compound  space group  system  method  surface energy [J/m²]
Li2PdO2 (010)  Immm  7.6 Å film  DFT (PBE)  0.74